orthorhombic NaMnNO₄ (Pnma, orthorhombic) / PBE+U / largest atomic spin magnetic moment: 4.620 μ_B